Calculated properties

With DFT (LDA), we obtain for anatase-phase TiO2 in which 2 Al and 1 Mo replace Ti atoms in a cell of 16 formula units (lowest-energy arrangement identified, zero stress, space group P-4m2, ideal anatase setting with a ≤ b, monodomain, clamped (constant-strain) response at 0 K) (remark: the same calculation in r2SCAN+rVV10 missed its lab check) a large-signal ε_r (E ∥ b, ±1 MV/cm) of 40.6, an induced polarization ΔP along b at E = 1 MV/cm of 3.51 μC/cm² and a stored energy density ∫E dP from 0 to 1 MV/cm along b of 1.75 J/cm³.
Calculations on perovskite CaHfO3 ((001) film at +2% biaxial strain, space group P21/m, pseudocubic axes a ≤ b, single domain at 0 K and fixed strain) with r2SCAN+rVV10 with PBEsol's Born charges and ε∞ (remark: not checked against measurements) yield a large-signal ε_r (E ⊥ film plane, ±1 MV/cm) of 21.8, an electric-field-induced polarisation normal to the film plane at 1 MV/cm of 1.84 μC/cm² and an out-of-plane W_st at 1 MV/cm of 0.92 J/cm³.
With DFT (LDA), we obtain for perovskite (SrTiO3)_8 containing 2 substitutional Ca at Sr positions (one quasi-random cell, stress-free, space group Pmm2, pseudocubic axes a ≤ b ≤ c, single domain at 0 K and fixed strain) (remark: the same calculation in r2SCAN+rVV10 missed its lab check; the perovskite cell's tilts and polarity may come from its cation order; the cell is polar, so this may be a frozen ferroelectric's response; omits the quantum motion that keeps real SrTiO3 non-polar) an ε_r along a between E = −1 and +1 MV/cm of 188, a P_a(1 MV/cm) − P_a(0) of 16.54 μC/cm² and an energy stored per unit volume at 1 MV/cm in the a direction of 6.64 J/cm³.
With r2SCAN+rVV10 with PBEsol's Born charges and ε∞, we obtain for TiO2 (rutile, 12 f.u.) with Ga-for-Ti substitution (×3) and interstitial Ga (×1) (energetically most favorable arrangement found, no external stress, P1 space group, axes of the rutile parent cell with a ≤ b, single-domain fixed-cell response at 0 K) (remark: this method missed its lab check; the rutile cell can't hold a distortion that may lower it; undoped rutile TiO2 comes out much too soft) a differential permittivity along c averaged over fields from −1 to +1 MV/cm of 78.7, a ΔP_c at 1 MV/cm (E ∥ c, stiffer sense) of 6.74 μC/cm², a charged energy density at 1 MV/cm along c, in the less polarisable sense of 3.28 J/cm³, an induced dipole moment per unit volume at 1 MV/cm along +c or −c, whichever is dielectrically softer of 7.01 μC/cm² and an energy stored per unit volume at 1 MV/cm with the field along c in the more easily polarised sense of 3.48 J/cm³.
Calculations on perovskite (CaTiO3)_8 containing 6 substitutional Zr at Ti positions (1 SQS cell, unstressed, sp. gr. P21, a_pc ≤ b_pc ≤ c_pc, monodomain, 0 K, const. strain) with DFT (LDA) (remark: not checked against measurements; the cell is polar, so this may be a frozen ferroelectric's response; r2SCAN+rVV10 overestimates undoped CaTiO3's permittivity) yield a differential permittivity along c averaged over fields from −1 to +1 MV/cm of 44.2, a ΔP_c at 1 MV/cm (E ∥ c, stiffer sense) of 3.82 μC/cm², a charged energy density at 1 MV/cm along c, in the less polarisable sense of 1.92 J/cm³, an induced dipole moment per unit volume at 1 MV/cm along +c or −c, whichever is dielectrically softer of 3.83 μC/cm² and an energy stored per unit volume at 1 MV/cm with the field along c in the more easily polarised sense of 1.91 J/cm³.
Calculations on perovskite (SrTiO3)_8 containing 4 substitutional Ca at Sr positions (one quasi-random cell, (001) film at +2% biaxial strain, space group Pm, pseudocubic axes a ≤ b, single domain at 0 K and fixed strain) with DFT (LDA) (remark: the same calculation in r2SCAN+rVV10 missed its lab check; the perovskite cell's tilts and polarity may come from its cation order; for one orientation of the dopants; the cell is polar, so this may be a frozen ferroelectric's response; omits the quantum motion that keeps real SrTiO3 non-polar) yield a large-signal ε_r (E ⊥ film plane, ±1 MV/cm) of 61.0, an electric-field-induced polarisation normal to the film plane at 1 MV/cm of 5.31 μC/cm² and an out-of-plane W_st at 1 MV/cm of 2.65 J/cm³.
Calculations on perovskite SrTiO3 with 1 Y for Ti and 1 F for O in 4 formula units (lowest arrangement found, stress-free, space group P1, pseudocubic axes a ≤ b ≤ c, single domain at 0 K and fixed strain) with DFT-PBEsol (remark: the same calculation in r2SCAN+rVV10 missed its lab check; the field probably drives it into or near another form; the cell is polar, so this may be a frozen ferroelectric's response; omits the quantum motion that keeps real SrTiO3 non-polar) yield an ε_r along a between E = −1 and +1 MV/cm of 106, a change in a-axis polarization from 0 to 1 MV/cm for the field polarity with the smaller response of 5.20 μC/cm², a stored energy density at 1 MV/cm along a (stiffer field polarity) of 2.36 J/cm³, an electric-field-induced polarisation at 1 MV/cm along the softer of the ±a directions of 13.47 μC/cm² and an energy storage density at 1 MV/cm along the a axis, in the softer sense of 6.91 J/cm³.
With DFT-PBEsol, we obtain for a rutile TiO2/HfO2 (100) superlattice (1 and 3 cation planes in turn, stress-free, space group P2, the ideal rutile cell's axes, single domain at 0 K and fixed strain) (remark: the same calculation in r2SCAN+rVV10 missed its lab check; undoped rutile TiO2 comes out much too soft) an out-of-plane dielectric constant between fields of ±1 MV/cm of 30.0, a dielectric polarisation induced along the layer normal by a 1 MV cm⁻¹ field of 2.57 μC/cm² and an energy-storage density W at E = 1 MV/cm (E ⊥ layers) of 1.29 J/cm³.
With DFT-PBEsol, we obtain for an anatase TiO2 supercell of 12 formula units with 1 Ti replaced by Ca and 1 O vacancy (energetically preferred among the configurations studied, no residual stress, space group No. 8 (Cm), a ≤ b (ideal anatase host axes), monodomain at 0 K with strain held fixed) (remark: the same calculation in r2SCAN+rVV10 missed its lab check) a large-signal ε_r (E ∥ b, ±1 MV/cm) of 59.9, an induced polarization ΔP along b at E = 1 MV/cm of 5.22 μC/cm² and a stored energy density ∫E dP from 0 to 1 MV/cm along b of 2.56 J/cm³.
With DFT (LDA), we obtain for a (110) superlattice of perovskite SrTiO3 and SrZrO3 (1 and 1 cation planes in turn, stress-free, space group P21, pseudocubic axes a ≤ b, single domain at 0 K and fixed strain) (remark: the same calculation in r2SCAN+rVV10 missed its lab check; the cell is polar, so this may be a frozen ferroelectric's response; omits the quantum motion that keeps real SrTiO3 non-polar) an out-of-plane dielectric constant between fields of ±1 MV/cm of 55.8, a dielectric polarisation induced along the layer normal by a 1 MV cm⁻¹ field of 4.85 μC/cm² and an energy-storage density W at E = 1 MV/cm (E ⊥ layers) of 2.44 J/cm³.
Calculations on perovskite CaTiO3 with 1 Sc for Ti and 1 F for O in 8 formula units (lowest arrangement found, stress-free, space group P1, pseudocubic axes a ≤ b ≤ c, single domain at 0 K and fixed strain) with r2SCAN+rVV10 with PBEsol's Born charges and ε∞ (remark: this method missed its lab check; functionals disagree on how polar it is; seems to include a switch that may be irreversible; the cell is polar, so this may be a frozen ferroelectric's response; r2SCAN+rVV10 overestimates undoped CaTiO3's permittivity) yield a large-signal ε_r (E ∥ b, ±1 MV/cm) of 159, a ΔP_b at 1 MV/cm (stiffer polarity) of 10.36 μC/cm², a charged energy density for a b-axis field of 1 MV/cm with the dielectrically stiffer polarity of 4.13 J/cm³, an induced polarisation along the b axis at 1 MV/cm (softer polarity) of 17.61 μC/cm² and a charged energy density for a b-axis field of 1 MV/cm with the dielectrically softer polarity of 5.39 J/cm³.
With r2SCAN+rVV10 with PBEsol's Born charges and ε∞, we obtain for anatase-phase TiO2 in which 2 Al and 2 Ta replace Ti atoms in a cell of 8 formula units (stress-free C222 cell, most stable atomic arrangement found, axes from the ideal anatase lattice (a ≤ b), evaluated for a single domain at 0 K with strain clamped) (remark: this method missed its lab check) a large-signal ε_r (E ∥ b, ±1 MV/cm) of 30.4, an induced polarization ΔP along b at E = 1 MV/cm of 2.61 μC/cm² and a stored energy density ∫E dP from 0 to 1 MV/cm along b of 1.29 J/cm³.
Calculations on rutile-type TiO2 with 2 substitutional La on the Ti sublattice and 1 vacancy on the O sublattice per 8-formula-unit cell (lowest-energy configuration sampled, (001) thin film at 0% biaxial epitaxial strain, space group P1, axes referred to ideal rutile with a ≤ b, monodomain at 0 K and constant strain) with DFT (LDA) (remark: the same calculation in r2SCAN+rVV10 missed its lab check; the rutile cell is partly reconstructed; undoped rutile TiO2 comes out much too soft) yield a large-signal ε_r (E ⊥ film plane, ±1 MV/cm) of 24.8, a P_ind normal to the film (E = 1 MV/cm, stiffer sense) of 2.08 μC/cm² and a volumetric energy storage density (ESD) at 1 MV/cm across the film thickness in the stiffer bias polarity of 1.03 J/cm³.
Calculations on perovskite SrTiO3 with 1 Zn for Ti and 2 Ta for Ti in 8 formula units (lowest arrangement found, stress-free, space group P1, pseudocubic axes a ≤ b ≤ c, single domain at 0 K and fixed strain) with DFT-PBEsol (remark: the same calculation in r2SCAN+rVV10 missed its lab check; the cell is polar, so this may be a frozen ferroelectric's response; omits the quantum motion that keeps real SrTiO3 non-polar) yield an ε_r along a between E = −1 and +1 MV/cm of 140, a change in a-axis polarization from 0 to 1 MV/cm for the field polarity with the smaller response of 11.73 μC/cm², a stored energy density at 1 MV/cm along a (stiffer field polarity) of 4.67 J/cm³, an electric-field-induced polarisation at 1 MV/cm along the softer of the ±a directions of 12.97 μC/cm² and an energy storage density at 1 MV/cm along the a axis, in the softer sense of 5.08 J/cm³.
With DFT-PBEsol, we obtain for anatase-type TiO2 (0% biaxially strained (112) film, I41/amd structure, axes as in the parent anatase cell, a ≤ b, single-domain fixed-strain response at 0 K) (remark: the same calculation in r2SCAN+rVV10 missed its lab check) a large-signal ε_r (E ⊥ film plane, ±1 MV/cm) of 54.7, an electric-field-induced polarisation normal to the film plane at 1 MV/cm of 4.76 μC/cm² and an out-of-plane W_st at 1 MV/cm of 2.39 J/cm³.
With DFT (LDA), we obtain for an anatase TiO2 supercell of 8 formula units with 2 Ti replaced by In and 1 O vacancy (stress-free P1 cell, most stable atomic arrangement found, axes from the ideal anatase lattice (a ≤ b), evaluated for a single domain at 0 K with strain clamped) (remark: the same calculation in r2SCAN+rVV10 missed its lab check; the anatase cell is probably only metastable; the anatase cell is partly reconstructed) a large-signal ε_r (E ∥ b, ±1 MV/cm) of 21.8, a ΔP_b at 1 MV/cm (stiffer polarity) of 1.84 μC/cm², a charged energy density for a b-axis field of 1 MV/cm with the dielectrically stiffer polarity of 0.92 J/cm³, an induced polarisation along the b axis at 1 MV/cm (softer polarity) of 1.85 μC/cm² and a charged energy density for a b-axis field of 1 MV/cm with the dielectrically softer polarity of 0.92 J/cm³.
With DFT-PBEsol, we obtain for rutile-type TiO2 with 2 substitutional Al on the Ti sublattice and 1 vacancy on the O sublattice per 8-formula-unit cell (lowest arrangement found, (110) film strained 50% of the way to the lattice of MoO2, space group Cm, the ideal rutile cell's axes a ≤ b, single domain at 0 K and fixed strain) (remark: the same calculation in r2SCAN+rVV10 missed its lab check; the cell is polar, so this may be a frozen ferroelectric's response; undoped rutile TiO2 comes out much too soft) a large-signal ε_r (E ⊥ film plane, ±1 MV/cm) of 34.8, a P_ind normal to the film (E = 1 MV/cm, stiffer sense) of 2.64 μC/cm² and a volumetric energy storage density (ESD) at 1 MV/cm across the film thickness in the stiffer bias polarity of 1.28 J/cm³.
Calculations on rutile-type TiO2 with 2 substitutional Ga on the Ti sublattice and 1 vacancy on the O sublattice per 8-formula-unit cell (most stable structure found, P1 symmetry, monodomain (110) film epitaxially constrained to RuO2, axes referred to ideal rutile with a ≤ b, evaluated at fixed strain and 0 K) with DFT-PBEsol (remark: the same calculation in r2SCAN+rVV10 missed its lab check; for one orientation of the dopants; the cell is polar, so this may be a frozen ferroelectric's response; undoped rutile TiO2 comes out much too soft) yield a large-signal ε_r (E ⊥ film plane, ±1 MV/cm) of 90.4, a P_ind normal to the film (E = 1 MV/cm, stiffer sense) of 5.99 μC/cm² and a volumetric energy storage density (ESD) at 1 MV/cm across the film thickness in the stiffer bias polarity of 2.80 J/cm³.
With DFT-PBEsol, we obtain for a perovskite CaTiO3 supercell of 8 formula units with 1 Ca vacancy and 1 O vacancy (minimum-energy configuration among those sampled, fully optimized, P1 symmetry, a ≤ b ≤ c in pseudocubic notation, monodomain, clamped-cell response at 0 K) (remark: the same calculation in r2SCAN+rVV10 missed its lab check; functionals give different space groups; seems to include a switch that may be irreversible; the cell is polar, so this may be a frozen ferroelectric's response; r2SCAN+rVV10 overestimates undoped CaTiO3's permittivity) a differential permittivity along c averaged over fields from −1 to +1 MV/cm of 160, a ΔP_c at 1 MV/cm (E ∥ c, stiffer sense) of 14.06 μC/cm², a charged energy density at 1 MV/cm along c, in the less polarisable sense of 3.60 J/cm³, an induced dipole moment per unit volume at 1 MV/cm along +c or −c, whichever is dielectrically softer of 14.08 μC/cm² and an energy stored per unit volume at 1 MV/cm with the field along c in the more easily polarised sense of 3.70 J/cm³.
Calculations on perovskite SrTiO3:La,Ga (2 La_Sr + 2 Ga_Ti per 8 f.u.) (one quasi-random cell, stress-free, space group Amm2, pseudocubic axes a ≤ b ≤ c, single domain at 0 K and fixed strain) with DFT (LDA) (remark: the same calculation in r2SCAN+rVV10 missed its lab check; functionals disagree on whether it's polar; the cell is polar, so this may be a frozen ferroelectric's response; omits the quantum motion that keeps real SrTiO3 non-polar) yield an ε_r along a between E = −1 and +1 MV/cm of 124, a P_a(1 MV/cm) − P_a(0) of 10.85 μC/cm² and an energy stored per unit volume at 1 MV/cm in the a direction of 4.43 J/cm³.
Calculations on anatase TiO2 with 4 interstitial H and 1 Ti vacancy in 8 formula units (stress-free P1 cell, most stable atomic arrangement found, axes from the ideal anatase lattice (a ≤ b), evaluated for a single domain at 0 K with strain clamped) with DFT-PBEsol (remark: the same calculation in r2SCAN+rVV10 missed its lab check) yield an ε_r along a between E = −1 and +1 MV/cm of 48.2, a change in a-axis polarization from 0 to 1 MV/cm for the field polarity with the smaller response of 4.10 μC/cm², a stored energy density at 1 MV/cm along a (stiffer field polarity) of 2.03 J/cm³, an electric-field-induced polarisation at 1 MV/cm along the softer of the ±a directions of 4.26 μC/cm² and an energy storage density at 1 MV/cm along the a axis, in the softer sense of 2.14 J/cm³.
With DFT (LDA), we obtain for perovskite SrTiO3:Y,Al (3 Y_Sr + 3 Al_Ti per 8 f.u.) (1 SQS cell, unstressed, sp. gr. P1, a_pc ≤ b_pc ≤ c_pc, monodomain, 0 K, const. strain) (remark: the same calculation in r2SCAN+rVV10 missed its lab check; the cell is polar, so this may be a frozen ferroelectric's response; omits the quantum motion that keeps real SrTiO3 non-polar) an ε_r along a between E = −1 and +1 MV/cm of 66.3, a change in a-axis polarization from 0 to 1 MV/cm for the field polarity with the smaller response of 5.71 μC/cm², a stored energy density at 1 MV/cm along a (stiffer field polarity) of 2.74 J/cm³, an electric-field-induced polarisation at 1 MV/cm along the softer of the ±a directions of 5.86 μC/cm² and an energy storage density at 1 MV/cm along the a axis, in the softer sense of 2.82 J/cm³.
With r2SCAN+rVV10 with PBEsol's Born charges and ε∞, we obtain for LaScO3 crystallized in a perovskite lattice ((110) thin film, 0% in-plane biaxial strain, P-1, pseudocubic setting with a ≤ b, single domain, clamped cell, 0 K) (remark: not checked against measurements) a large-signal ε_r (E ⊥ film plane, ±1 MV/cm) of 29.9, an electric-field-induced polarisation normal to the film plane at 1 MV/cm of 2.56 μC/cm² and an out-of-plane W_st at 1 MV/cm of 1.27 J/cm³.
With DFT (LDA), we obtain for perovskite SrTiO3 with 1 Zr for Ti in 4 formula units ((111) film at 0% biaxial strain, space group P1, pseudocubic axes a ≤ b ≤ c, single domain at 0 K and fixed strain) (remark: the same calculation in r2SCAN+rVV10 missed its lab check; for one orientation of the dopants; seems to include a switch that may be irreversible; the cell is polar, so this may be a frozen ferroelectric's response; omits the quantum motion that keeps real SrTiO3 non-polar) a large-signal ε_r (E ⊥ film plane, ±1 MV/cm) of 145, a P_ind normal to the film (E = 1 MV/cm, stiffer sense) of 7.49 μC/cm² and a volumetric energy storage density (ESD) at 1 MV/cm across the film thickness in the stiffer bias polarity of 3.42 J/cm³.
With DFT-PBEsol, we obtain for anatase TiO2 with 1 Sr for Ti and 2 Ta for Ti in 16 formula units (lowest arrangement found, stress-free, space group C2, the ideal anatase cell's axes a ≤ b, single domain at 0 K and fixed strain) (remark: the same calculation in r2SCAN+rVV10 missed its lab check) a large-signal ε_r (E ∥ b, ±1 MV/cm) of 52.2, a ΔP_b at 1 MV/cm (stiffer polarity) of 4.47 μC/cm², a charged energy density for a b-axis field of 1 MV/cm with the dielectrically stiffer polarity of 2.22 J/cm³, an induced polarisation along the b axis at 1 MV/cm (softer polarity) of 4.60 μC/cm² and a charged energy density for a b-axis field of 1 MV/cm with the dielectrically softer polarity of 2.30 J/cm³.
With DFT (LDA), we obtain for Ruddlesden-Popper Sr4Ti3O10 with 1 La for Sr and 1 Al for Ti in 2 formula units (lowest arrangement found, stress-free, space group C2, the ideal Ruddlesden-Popper cell's axes a ≤ b, single domain at 0 K and fixed strain) (remark: the same calculation in r2SCAN+rVV10 missed its lab check; the soft mode is very sensitive to the pseudopotentials) an ε_r along a between E = −1 and +1 MV/cm of 96.4, a P_a(1 MV/cm) − P_a(0) of 8.44 μC/cm² and an energy stored per unit volume at 1 MV/cm in the a direction of 3.73 J/cm³.
Calculations on TiO2 in the rutile structure with Ti partially replaced by Ga and Ta (3 and 3, respectively, in 8 formula units) (one quasi-random cell, stress-free, space group Imm2, the ideal rutile cell's axes a ≤ b, single domain at 0 K and fixed strain) with r2SCAN+rVV10 with PBEsol's Born charges and ε∞ (remark: this method missed its lab check; undoped rutile TiO2 comes out much too soft) yield a large-signal ε_r (E ∥ b, ±1 MV/cm) of 52.4, an induced polarization ΔP along b at E = 1 MV/cm of 4.55 μC/cm² and a stored energy density ∫E dP from 0 to 1 MV/cm along b of 2.24 J/cm³.
With r2SCAN+rVV10 with PBEsol's Born charges and ε∞, we obtain for rutile-type TiO2 with 2 substitutional Al on the Ti sublattice and 1 vacancy on the O sublattice per 8-formula-unit cell (lowest arrangement found, (101) film strained 50% of the way to the lattice of IrO2, space group P1, the ideal rutile cell's axes, single domain at 0 K and fixed strain) (remark: this method missed its lab check; undoped rutile TiO2 comes out much too soft) a large-signal ε_r (E ⊥ film plane, ±1 MV/cm) of 58.8, a P_ind normal to the film (E = 1 MV/cm, stiffer sense) of 5.01 μC/cm² and a volumetric energy storage density (ESD) at 1 MV/cm across the film thickness in the stiffer bias polarity of 2.45 J/cm³.
With DFT (LDA), we obtain for tin-alloyed rutile TiO2 containing 2 Sn in place of Ti per 8 formula units (one quasi-random cell, stress-free, space group P1, the ideal rutile cell's axes a ≤ b, single domain at 0 K and fixed strain) (remark: the same calculation in r2SCAN+rVV10 missed its lab check; functionals disagree on how polar it is; seems to include a switch that may be irreversible; the cell is polar, so this may be a frozen ferroelectric's response; undoped rutile TiO2 comes out much too soft) a large-signal ε_r (E ∥ b, ±1 MV/cm) of 195, a ΔP_b at 1 MV/cm (stiffer polarity) of 10.41 μC/cm², a charged energy density for a b-axis field of 1 MV/cm with the dielectrically stiffer polarity of 4.42 J/cm³, an induced polarisation along the b axis at 1 MV/cm (softer polarity) of 23.94 μC/cm² and a charged energy density for a b-axis field of 1 MV/cm with the dielectrically softer polarity of 4.52 J/cm³.
With DFT (LDA), we obtain for a superlattice of alternating (110) layers of perovskite SrTiO3 and LaAlO3 (3 and 1 cation planes in turn, stress-free, space group P21/m, pseudocubic axes a ≤ b, single domain at 0 K and fixed strain) (remark: the same calculation in r2SCAN+rVV10 missed its lab check; omits the quantum motion that keeps real SrTiO3 non-polar) an out-of-plane dielectric constant between fields of ±1 MV/cm of 76.5, a dielectric polarisation induced along the layer normal by a 1 MV cm⁻¹ field of 6.69 μC/cm² and an energy-storage density W at E = 1 MV/cm (E ⊥ layers) of 3.31 J/cm³.
Calculations on RP-structured Ba2TiO4 ((001) film at 0% biaxial strain, space group Fmm2, the ideal Ruddlesden-Popper cell's axes a ≤ b, single domain at 0 K and fixed strain) with r2SCAN+rVV10 with PBEsol's Born charges and ε∞ (remark: this method missed its lab check; functionals disagree on whether it's polar; the cell is polar, so this may be a frozen ferroelectric's response) yield a large-signal ε_r (E ⊥ film plane, ±1 MV/cm) of 19.8, an electric-field-induced polarisation normal to the film plane at 1 MV/cm of 1.67 μC/cm² and an out-of-plane W_st at 1 MV/cm of 0.84 J/cm³.
Calculations on rutile-type TiO2 with 2 substitutional Gd on the Ti sublattice and 1 vacancy on the O sublattice per 8-formula-unit cell (energetically most favorable arrangement found, no external stress, C2 space group, axes of the rutile parent cell with a ≤ b, single-domain fixed-cell response at 0 K) with DFT (LDA) (remark: the same calculation in r2SCAN+rVV10 missed its lab check; undoped rutile TiO2 comes out much too soft) yield a differential permittivity along c averaged over fields from −1 to +1 MV/cm of 49.9, a P_ind along c (E = 1 MV/cm) of 4.33 μC/cm² and a charged energy density for a c-axis field of 1 MV/cm of 2.18 J/cm³.